DFT results

1. rhombohedral Sc6InN7 [R-3m, rhombohedral], point defect V_N⁰ (site 3 of 4), 42-atom supercell, referenced to the pure elements: DFT (PBEsol) ΔEf 3.48 eV
2. GaAlO3 [R32], neutral Ga vacancy, 40-atom cell, from the pure elements: r2SCAN+D4 (remark: doubtful: it includes the strain energy of another functional's geometry) ΔEf 9.55 eV
3. ZrTiN2 [Cmmm], neutral Ti vacancy (site 2 of 2), 32-atom cell, from the pure elements: DFT (PBEsol) (remark: doubtful) ΔEf 3.61 eV
4. hexagonal Al3V3N8 [P-6, hexagonal], point defect Vac_N⁰ (next to 3 Al), 28-atom supercell, referenced to the pure elements: PET-OMAD-S (machine-learned potential) ΔEf 2.19 eV